Computed values

Crystal	Symmetry	System	Method	Remark	Result
WSi2C3	Imm2	+1.5% uniaxial strain along [001]	BEEF-vdW	-	D(E) averaged from about 0.2 eV below to about 0.2 eV above E_F 0.421 states/eV per atom; strain energy 1.797 meV/atom; uniaxial tensile stress (negative in compression) 3.488 GPa
NaLiCdO2	P3m1	-1.5% biaxial strain in the (11-20) plane	LDA	-	calculated direct gap E_g,dir 0.967 eV
Ti5Mo3	P4/mmm	-	PET-MAD-S 1.6 (machine-learned potential)	-	compression modulus 136 GPa
YNi3ZnAl	P2/m	-	LDA	doubtful: it includes the strain energy of another functional's geometry	ΔE_f -0.52 eV per atom
Rb2SeCl6	No. 225	-	LDA	doubtful: it includes the strain energy of another functional's geometry	ΔE_f -1.34 eV per atom
ZnAuCsSe2	No. 67	+3.38% shear strain between [001] and [100]	PBEsol	-	min. optical phonon freq. at Γ (imag. as negative) 38.32 1/cm; mean electronic dielectric constant ε_∞ 6.293; directionally averaged long-wavelength refractive index 2.509
Zn2HgCd3S6	No. 156	-	Stillinger-Weber (force field)	-	min. optical phonon freq. at Γ (imag. as negative) 36.17 1/cm
Co3Fe2	No. 139	-	HSE12	-	calculated E_g 0.00 eV
TaNbPt	Fmmm	on the lattice of TaNbCo	PBEsol	-	D(E) averaged from about 0.2 eV below to about 0.2 eV above E_F 0.831 states/eV per atom; polarization-averaged intraband plasma energy 4.007 eV; orientation-averaged ρλ product 10.88 10⁻¹⁶ Ω m²
PtCaP	No. 194	-	HSE06	-	calculated E_g 0.00 eV
L12 Pd3Ti	-	-	HSE06	doubtful: the average over energy may be far from the value at the Fermi level itself, and can even change the other way	D(E) averaged from about 0.2 eV below to about 0.2 eV above E_F 0.304 states/eV per atom
Cd2Pb2SeTe3	No. 6	-	PBEsol	-	θ_D from elastic constants 139.5 K